r2SCAN on HSE06 geometries predicts that the vacancy-fluorine pair (VN–FO) in sinoite (Si2N2O) (charge -1, spin 1/2, about C1 symmetry, nucleus: Si with 1 O at 1.63 Å and 3 N at 1.72 to 1.73 Å, 2.99 Å from the atom with the most spin) has an integrated spin magnetization in the atom's Voronoi volume of 0.013 electrons. r2SCAN on HSE06 geometries predicts that an interstitial hafnium atom (Hf_i) in diamond cubic Si (Fd-3m) (charge 0, spin 1, about C3v symmetry, nucleus: Hf with 10 Si at 2.47 to 2.82 Å, part of the defect and with the most spin) (remark: the ground state is unsure; sensitive to the k-mesh) has an integrated spin magnetization in the atom's Voronoi volume of 0.457 electrons. PBEsol on HSE06 geometries predicts that an interstitial gold atom (Au_i) in beta-Si3N4 (charge -2, spin 1/2, about Cs symmetry, nucleus: Si with 4 N at 1.78 to 1.89 Å and 1 Si at 2.47 Å, with the most spin, mean of 2 alike) (remark: this charge is never the stable one) has an integrated spin magnetization in the atom's Voronoi volume of 0.212 electrons. DD-PBE0 on HSE06 geometries predicts that the oxygen-oxygen pair (O_i–O_i) in monoclinic HfO2 (P21/c) (charge -1, spin 1/2, about C1 symmetry, nucleus: Hf with 8 O at 2.05 to 2.33 Å, 2.16 Å from the atom with the most spin) (remark: this charge is never the stable one) has an integrated spin magnetization in the atom's Voronoi volume of -0.013 electrons.